DFT results

| crystal | symmetry | system | method | result |
|---|---|---|---|---|
| orthorhombic Ag2AuInBi2 | Cmcm, #63 | - | r2SCAN+rVV10 | net magnetization 0.00 μB/atom |
| cubic AgAuZn2 | Fm-3m, #225 | - | DFT (r2SCAN) | density ρ 11.65 g/cm3; energy above the convex hull of competing phases -4 meV/atom; cohesive energy 2.45 eV/atom; DOS(E_F) 0.23 per eV per atom |
| monoclinic Sn7TaO16 | C2, #5 | - | r2SCANh | computed bandgap energy 0.00 eV |
| LaNi4B | P6/mmm | (10-11) surface, no spin | DFT (r2SCAN) | surface energy σ 1.75 J/m^2 |
| rhombohedral TlDyS2(0001) slab | R-3m, #166 | - | r2SCAN+rVV10 | surface energy σ 0.33 J/m^2 |
| orthorhombic ZrIrSi(1 0 1) slab | Pnma, #62 | slab: large | DFT (r2SCAN) | adsorption energy E_ads of H at the r2SCAN level -0.95 eV |
| Ni5RhIn3PbSn2 | Pmm2 | (100) surface | the study of adsorption in BEEF-vdW (on RPBE's structures) | BEEF-vdW error estimate for E_ads(H) 0.10 eV; BEEF-vdW error estimate for E_ads(S) 0.19 eV; spread of the difference between the H* and S* binding energies across the BEEF-vdW ensemble 0.11 eV |
| antiperovskite Sc3InB | Pm-3m, #221 | - | DFT (r2SCAN) | density ρ 4.22 g/cm3; energy above the convex hull of competing phases 83 meV/atom; cohesive energy 4.62 eV/atom; DOS(E_F) 0.83 per eV per atom |